At the DFT-r2SCAN level, VMn3Ir4 [Pmmm] shows an elastic constant (C11) of 359 GPa, an elastic constant (C12) of 197 GPa, an elastic constant (C13) of 194 GPa, an elastic constant (C22) of 338 GPa, an elastic constant (C23) of 146 GPa and an elastic constant (C33) of 348 GPa.

At the DFT-r2SCAN level, V4GeAsN2 [P-6m2] shows an electrons per atom (filled shells, As 4s) of 1.6, a band centre from the Fermi level (filled shells, As 4s) of -12.12 eV, an electrons per atom (filled shells, As 4p) of 3.5, a band centre from the Fermi level (filled shells, As 4p) of -4.26 eV, an electrons per atom (filled shells, N 2p) of 4.1 and a band centre from the Fermi level (filled shells, N 2p) of -6.26 eV.

According to DFT-r2SCAN, MoTi₂ [C2/m] has a bulk modulus of 151 GPa.

At the DFT-r2SCAN level, Ca₄Pd₄Si₃ [C2/c] shows an elastic constant (C46) of 9.3 GPa.